crystal; system; method; remark; result
OCHCC(O)O(a) → CC(O)O(a) + HCO(a) on the iridium (100) surface; -; RPBE//rev-vdW-DF2; -; activation energy from the adsorbed reactant 0.99 eV
CH₃ loss from SiH(CH₃)₃* to give SiH(CH₃)₂* and CH₃* on Mo(110) with a pre-existing adlayer of 7.1 CH₃ per nm²; surface cell area 1.12 nm²; rev-vdW-DF2; "this method missed its lab check on clean surfaces' barriers; the layer rearranges into a higher form than its reference, and a lower one may exist; only an estimate, as no saddle converged"; "activation energy from the adsorbed reactant 2.17 eV; energy of the activated complex relative to the reactant in the gas phase 1.82 eV; ΔΔE_TS (covered − clean, each vs. gas phase) 1.57 eV"
the reaction Ru(acac)3* → Ru(acac)2* + acac* on Ru(0001) precovered with 5.7 CO per nm²; 1.59 nm² cell, acac: acetylacetonate; RPBE//rev-vdW-DF2; "the path may rise further; only an estimate, as no saddle converged; the reactant is unbound in this method, so this means little"; activation energy from the adsorbed reactant 1.78 eV
O-transfer step from adsorbed CHCCHCCHO to the Rh(100) surface, CHCCHCCHO* → CHCCHCCH* + O*; -; optB88-vdW//rev-vdW-DF2; the same calculation in rev-vdW-DF2 missed its lab check; activation energy from the adsorbed reactant 1.09 eV